DFT results

r²SCAN gives LiBa2NS [P4/mmm] a spectral reflectance at 589 nm of 18.28 %, a refractive index at 589 nm of 2.443, a 589 nm extinction coefficient of 0.323, a refractive index at 193 nm of 2.181 and a 193 nm extinction coefficient of 1.406. GGA-PBEsol predicts that tetragonal CaMg2NBi [P4/mmm] (constrained to the CaMg2NSb lattice) has a spectral reflectance at 589 nm of 40.76 %, a refractive index at 589 nm of 4.125, a 589 nm extinction coefficient of 1.260, a refractive index at 193 nm of 1.338 and a 193 nm extinction coefficient of 2.056. HSE06+BSE gives tetragonal GeBiO2I [I4mm] a spectral reflectance at 589 nm of 24.81 % and a refractive index at 589 nm of 2.985. TASK gives monoclinic KAuO2 [C2/m] a spectral reflectance at 589 nm of 12.21 %, a refractive index at 589 nm of 2.074, a 589 nm extinction coefficient of 0.001, a refractive index at 193 nm of 1.106 and a 193 nm extinction coefficient of 0.446. SCAN gives tetragonal NaNbO3 [P4mm] a spectral reflectance at 589 nm of 17.01 %, a refractive index at 589 nm of 2.404, a 589 nm extinction coefficient of 0.000, a refractive index at 193 nm of 1.168 and a 193 nm extinction coefficient of 1.141. rVV10 predicts that orthorhombic SnCdSe2 [Pmmn] (constrained to the SnZnSe2 lattice) has a spectral reflectance at 589 nm of 51.59 %, a refractive index at 589 nm of 4.334, a refractive index at 193 nm of 1.214 and a 193 nm extinction coefficient of 1.831. G0W0+BSE gives Rb2NaAsCl6 [Fm-3m] a spectral reflectance at 589 nm of 9.670 % and a refractive index at 589 nm of 1.903. rSCAN predicts that orthorhombic B5N3As2 [Imm2] has a spectral reflectance at 589 nm of 22.07 %, a 589 nm extinction coefficient of 0.042, a refractive index at 193 nm of 3.404 and a 193 nm extinction coefficient of 1.555.